First-principles data

We ran r²SCAN on Zr₄AgAu₃ (P4mm) and found that its plasma energy is 3.96 eV, its rms Fermi velocity ⟨v_F²⟩^(1/2) is 4.80 ×10⁵ m/s, its electrical resistivity times electron MFP is 15.8 ×10⁻¹⁶ Ω m², its lowest plasma frequency ω_p is 3.63 eV, its plasma frequency along the direction where it is highest is 4.11 eV and its best-axis ρλ is 14.6 ×10⁻¹⁶ Ω m². We ran r²SCAN on CuAu₆Zn₂ (C2/m) and found that its plasma energy is 7.52 eV, its rms Fermi velocity ⟨v_F²⟩^(1/2) is 12.1 ×10⁵ m/s, its electrical resistivity times electron MFP is 10.9 ×10⁻¹⁶ Ω m², its lowest plasma frequency ω_p is 6.80 eV, its plasma frequency along the direction where it is highest is 8.11 eV and its best-axis ρλ is 9.35 ×10⁻¹⁶ Ω m². We ran r²SCAN on Ca₃GaAlSi₂ (Imm2) and found that its plasma energy is 2.67 eV, its rms Fermi velocity ⟨v_F²⟩^(1/2) is 5.27 ×10⁵ m/s, its electrical resistivity times electron MFP is 37.1 ×10⁻¹⁶ Ω m², its lowest plasma frequency ω_p is 1.08 eV, its plasma frequency along the direction where it is highest is 3.28 eV and its best-axis ρλ is 22.4 ×10⁻¹⁶ Ω m². We ran r²SCAN on TiV₅Ru₆ (Immm) and found that its plasma energy is 4.47 eV, its rms Fermi velocity ⟨v_F²⟩^(1/2) is 3.46 ×10⁵ m/s, its electrical resistivity times electron MFP is 9.82 ×10⁻¹⁶ Ω m², its lowest plasma frequency ω_p is 4.13 eV, its plasma frequency along the direction where it is highest is 4.66 eV and its best-axis ρλ is 8.70 ×10⁻¹⁶ Ω m². We ran r²SCAN on CrRu3Si2 (P4/mmm) and found that its plasma energy is 4.15 eV, its rms Fermi velocity ⟨v_F²⟩^(1/2) is 4.39 ×10⁵ m/s, its electrical resistivity times electron MFP is 16.4 ×10⁻¹⁶ Ω m², its lowest plasma frequency ω_p is 2.67 eV, its plasma frequency along the direction where it is highest is 4.71 eV and its best-axis ρλ is 12.6 ×10⁻¹⁶ Ω m². When Sc₅Zn₂Ga₅ (Immm) is calculated with r²SCAN, the plasma energy is 2.22 eV, the rms Fermi velocity ⟨v_F²⟩^(1/2) is 2.87 ×10⁵ m/s, the electrical resistivity times electron MFP is 31.1 ×10⁻¹⁶ Ω m², the lowest plasma frequency ω_p is 2.14 eV, the plasma frequency along the direction where it is highest is 2.36 eV and the best-axis ρλ is 27.5 ×10⁻¹⁶ Ω m². When Sc6RuPd5 (Cmmm) is calculated with r²SCAN, the plasma energy is 5.27 eV, the rms Fermi velocity ⟨v_F²⟩^(1/2) is 5.69 ×10⁵ m/s, the electrical resistivity times electron MFP is 10.5 ×10⁻¹⁶ Ω m², the lowest plasma frequency ω_p is 5.11 eV, the plasma frequency along the direction where it is highest is 5.44 eV and the best-axis ρλ is 10.0 ×10⁻¹⁶ Ω m². When MgCuZn₃ (Cmcm) is calculated with r²SCAN, the plasma energy is 6.25 eV, the rms Fermi velocity ⟨v_F²⟩^(1/2) is 9.14 ×10⁵ m/s, the electrical resistivity times electron MFP is 12.4 ×10⁻¹⁶ Ω m², the lowest plasma frequency ω_p is 5.03 eV, the plasma frequency along the direction where it is highest is 7.19 eV and the best-axis ρλ is 10.2 ×10⁻¹⁶ Ω m².